Within PBEsol ΔSCF on r²SCAN+rVV10 geometries, a C atom (in C5H5; bonded to H and 2 C, and to 2 Ru of the surface) of the adsorbed product of the step RuCp2 → Ru(C5H5)* + C5H5* on bare (0001)-oriented ruthenium surface (0.99 nm⁻² coverage) (remark: its lab check passed, but had no case like this; the product may have lower forms) is found to have a C 1s BE (vs. E_F, one-point calibration to experiment) of 284.59 eV. Within HSE06 ΔSCF on r²SCAN+rVV10 geometries, a C atom (in CH2O; bonded to 2 H and O, and to O of the surface) of reacted HCHO (inserted into a surface Si-O bond) on amorphous SiO2 surface at a coverage of 4.1 OH per nm² (0.69 nm⁻² coverage) (remark: its lab check passed, but had no case like this; one small patch, and a learned potential made the glass; the surface is metastable, as it has a lower form; other products may be lower) is found to have a C 1s binding energy (referenced to the vacuum level of the adsorbate-free surface, calibrated to one measured line) of 294.47 eV. Within PBEsol ΔSCF on r²SCAN+rVV10 geometries, a C atom (bonded to H, 2 C and Ru; one of 8 alike) of intact adsorbed Ru(EtCp)2 on bare a-InGaZnO4 (0.86 nm⁻² coverage) (remark: its lab check passed, but had no case like this; one small patch, and a learned potential made the glass; a bond of the surface opens) is found to have a C 1s binding energy (referenced to the vacuum level of the adsorbate-free surface, calibrated to one measured line) of 291.20 eV. Within PBEsol ΔSCF on r²SCAN+rVV10 geometries, a C atom (bonded to 2 H, C and Al, and to Mo of the surface) of intact adsorbed AlEt3 on Mo(110)-(2×1) with 0.5 ML of O in threefold hollow sites (0.89 nm⁻² coverage) (remark: its lab check passed, but had no case like this; at best metastable, as a reacted form is lower) is found to have a C 1s BE (vs. E_F, one-point calibration to experiment) of 283.36 eV. Within HSE06 ΔSCF on r²SCAN+rVV10 geometries, a C atom (bonded to 3 H and Al; one of 2 alike) of intact adsorbed AlMe2Cl on Si(100)(2×1) with 0.5 ML NH2 and 0.5 ML H paired on each dimer, with NH2 confined to one side of the row (0.85 nm⁻² coverage) (remark: its lab check passed, but had no case like this) is found to have a C 1s binding energy (referenced to the vacuum level of the adsorbate-free surface, calibrated to one measured line) of 287.63 eV. Within r²SCAN ΔSCF on r²SCAN+rVV10 geometries, a C atom (in C5H7O2; bonded to H and 2 C) of reacted acetylacetone (enol) (split into C5H7O2 (on Hf) and H (on O)) on bare monoclinic-phase HfO2 (-111) substrate (0.76 nm⁻² coverage) (remark: its lab check passed, but had no case like this; other products may be lower) is found to have a C 1s binding energy (referenced to the vacuum level of the adsorbate-free surface, calibrated to one measured line) of 289.55 eV. A C atom (bonded to F, and to 2 Si and Ni of the surface) of intact adsorbed CF on clean (010) face of orthorhombic NiSi (Pnma, shortest axis b) (0.89 nm⁻² coverage) was studied in r²SCAN ΔSCF on r²SCAN+rVV10 geometries (remark: its lab check passed, but had no case like this; the thin slab distorts; the surface is metastable, as it has a lower form; a bond of the surface opens), where its C 1s BE (vs. E_F, one-point calibration to experiment) equals 284.23 eV. A C atom (bonded to 3 H and Ga, and to Ti of the surface) of intact adsorbed GaMe3 on bare TiN(100) (coverage 0.86 per nm²) was studied in r²SCAN ΔSCF on r²SCAN+rVV10 geometries (remark: its lab check passed, but had no case like this; the hole is probably overscreened in this small cell), where its C 1s BE (vs. E_F, one-point calibration to experiment) equals 284.61 eV.